{"compound": "the gas-phase dissociation MnCp(CO)2(CNMe) → Mn(CO)2(CNMe) + Cp", "system": "CNMe: methyl isocyanide", "method": "r²SCAN-D4//ωB97X-D3(BJ)", "remark": "not checked against measurements; the double hybrid and the other functionals disagree", "bond dissociation energy at 0 K [eV]": 4.63}